DFT-r2SCAN gives a near-interface Si dangling-bond defect backed by one Si and two O in SiO₂ on Si(110) (1.4 Å into the amorphous SiO2 from interface 1, Fermi level at the VBM of Si, against H2 molecules) (remark: one site in one model; not checked against measurements) an E_form(q = +1) with respect to the H-passivated site of 1.21 eV, an E_form(q = 0) with respect to the H-passivated site of 1.50 eV and an E_form(q = -1) with respect to the H-passivated site of 2.75 eV.